Calculations on Mg on Zn's site next to a vacancy of Zn in InGaZnO4 (P2/m) (Ga and Zn ordered in rows, charge -1, spin 1/2, about C1 symmetry) with PBEsol on HSE06 geometries (remark: this charge is never the stable one) yield a total net spin on gallium atoms of -0.01 electrons, a total net spin on indium atoms of 0.00 electrons, a total net spin on magnesium atoms of 0.00 electrons, a total net spin on oxygen atoms of 0.98 electrons and a total net spin on zinc atoms of 0.04 electrons.
Calculations on Ni incorporated on the Ga sublattice (NiGa) in beta-Ga2O3 (0 charge state, spin-1/2, at the Ga site with 6 O neighbors at an average distance of 2.00 Å, near-C1 symmetry) with DD-PBE0 on HSE06 geometries yield a total net spin on gallium atoms of 0.01 electrons, a total net spin on nickel atoms of 0.91 electrons and a total net spin on oxygen atoms of 0.08 electrons.
Calculations on Mn incorporated on the Ga sublattice (MnGa) in wurtzite GaN (defect charge -1, electron spin 5/2, point symmetry close to C_3v) with HSE06 hybrid DFT yield a total net spin on gallium atoms of 0.11 electrons, a total net spin on manganese atoms of 4.57 electrons and a total net spin on nitrogen atoms of 0.32 electrons.
With r2SCAN on HSE06 geometries, we obtain for a Ga monovacancy (VGa) in zinc-blende GaP (F-43m) (defect charge -2, electron spin 1/2, point symmetry close to C_3v) a total net spin on gallium atoms of 0.08 electrons and a total net spin on phosphorus atoms of 0.92 electrons.
With DD-PBE0 on HSE06 geometries, we obtain for a Ga–In defect pair (GaSi–InSi) in c-Si (defect charge -1, electron spin 1/2, point symmetry close to C_3v) a total net spin on gallium atoms of 0.26 electrons, a total net spin on indium atoms of 0.21 electrons and a total net spin on silicon atoms of 0.53 electrons.
With DD-PBE0 on HSE06 geometries, we obtain for Ga on Si's site in beta-Si3N4 (P63/m) (charge 0, spin 1/2, about Cs symmetry) a total net spin on gallium atoms of -0.01 electrons, a total net spin on nitrogen atoms of 1.01 electrons and a total net spin on silicon atoms of 0.00 electrons.